r²SCAN predicts that interstitial Au in β-Si3N4 (P63/m) (net spin 1 μB at charge 0 and 0 μB at charge -1) (remark: such barriers missed their lab check, and real ones can be far lower) has a classical barrier for electron capture at charge state 0 (configuration-coordinate diagram) of 0.66 eV, a Marcus barrier for electron capture in charge state 0 of 0.64 eV, a classical barrier to hole trapping by the defect in charge state -1, from configuration-coordinate curves of 1.34 eV and a hole capture barrier from Marcus theory (initial charge state -1) of 1.07 eV.
HSE06 gives interstitial Ga (Ga_i) in GaN (M_tot = 1 μ_B at q = +2, M_tot = 0 μ_B at q = +1) (remark: one vibration describes it poorly; such barriers missed their lab check, and real ones can be far lower) a classical barrier for electron capture at charge state +2 (configuration-coordinate diagram) of 0.08 eV, a Marcus barrier for electron capture in charge state +2 of 0.01 eV, a classical barrier to hole trapping by the defect in charge state +1, from configuration-coordinate curves of 0.55 eV and a hole capture barrier from Marcus theory (initial charge state +1) of 0.30 eV.
HISS predicts that the In–Au complex (InSi–AuSi) in Si (M_tot = 1 μ_B at q = -1, M_tot = 0 μ_B at q = -2) (remark: such barriers missed their lab check, and real ones can be far lower) has a classical barrier for electron capture at charge state -1 (configuration-coordinate diagram) of 0.00 eV, a Marcus barrier for electron capture in charge state -1 of 0.00 eV and a hole capture barrier from Marcus theory (initial charge state -2) of 2.18 eV.
DD-r2SCAN predicts that a Zn interstitial (Zn_i) in zinc blende Si0.5Ge0.5 (alloy with ordered site occupancy, spin-only moment 1 μ_B at charge state +1, 0 μ_B at charge state 0) (remark: such barriers missed their lab check, and real ones can be far lower) has a classical barrier to hole trapping by the defect in charge state 0, from configuration-coordinate curves of 1.78 eV.
r²SCAN predicts that a C interstitial (C_i) in monoclinic HfO2 (P2_1/c) (spin-polarized, total moment 1 μB at charge state +3 and 0 μB at charge state +2, not the lowest-energy structure but a metastable one at charge state +3) (remark: one charge is never the lowest (negative U); the host also self-traps holes; such barriers missed their lab check, and real ones can be far lower) has a classical barrier to hole trapping by the defect in charge state +2, from configuration-coordinate curves of 0.19 eV.
DD-r2SCAN gives Ga on Si's site next to a vacancy of C in 4H-SiC (P63mc) (on the hexagonal site of Si and the quasi-cubic site of C, net spin 1 μB at charge 0 and 0 μB at charge -1, in a metastable form at charge 0) (remark: a lower electronic state was found; such barriers missed their lab check, and real ones can be far lower) a classical barrier for electron capture at charge state 0 (configuration-coordinate diagram) of 0.03 eV, a Marcus barrier for electron capture in charge state 0 of 0.01 eV and a hole capture barrier from Marcus theory (initial charge state -1) of 1.61 eV.
r²SCAN predicts that P on O's site in alpha-Al2O3 (R-3c) (net spin 0 μB at charge +5 and 1 μB at charge +4) (remark: it has rearranged away from the named sites; an unsure charge correction; such barriers missed their lab check, and real ones can be far lower) has a classical barrier to hole trapping by the defect in charge state +4, from configuration-coordinate curves of 0.00 eV and a hole capture barrier from Marcus theory (initial charge state +4) of 0.00 eV.
r²SCAN predicts that a K interstitial (K_i) in α-quartz SiO2 (P3_221) (spin-polarized, total moment 1 μB at charge state 0 and 0 μB at charge state -1, not the lowest-energy structure but a metastable one at charge state -1) (remark: one charge is never the lowest (negative U); such barriers missed their lab check, and real ones can be far lower) has a classical barrier for electron capture at charge state 0 (configuration-coordinate diagram) of 0.20 eV.
HSE06 predicts that a W-for-In substitution (WIn) in InGaZnO4 (P2/m) (cation-ordered structure, In site coordinated by 6 O, average distance 2.19 Å, total magnetic moment 1 μB for q = +2 and 2 μB for q = +1) (remark: such barriers missed their lab check, and real ones can be far lower) has a classical barrier for electron capture at charge state +2 (configuration-coordinate diagram) of 0.08 eV and a classical barrier to hole trapping by the defect in charge state +1, from configuration-coordinate curves of 0.94 eV.
r²SCAN gives a N interstitial (N_i) in beta-Ga2O3 (C2/m) (M_tot = 1 μ_B at q = +4, M_tot = 0 μ_B at q = +3) (remark: the same atoms are lower as another defect; one charge would lose its carrier to a band; from an extrapolated curve; such barriers missed their lab check, and real ones can be far lower) a classical barrier for electron capture at charge state +4 (configuration-coordinate diagram) of 0.44 eV and a Marcus barrier for electron capture in charge state +4 of 0.49 eV.
r²SCAN predicts that a vacancy of O next to interstitial H in bixbyite In2O3 (Ia-3) (net spin 1 μB at charge +2 and 0 μB at charge +1, in a metastable form at charge +2) (remark: one charge is never the lowest (negative U); the pair isn't bound at some charges; one vibration describes it poorly; the carrier changes its orbital on the way; the host also self-traps holes; from an extrapolated curve; such barriers missed their lab check, and real ones can be far lower) has a classical barrier to hole trapping by the defect in charge state +1, from configuration-coordinate curves of 0.78 eV and a hole capture barrier from Marcus theory (initial charge state +1) of 0.18 eV.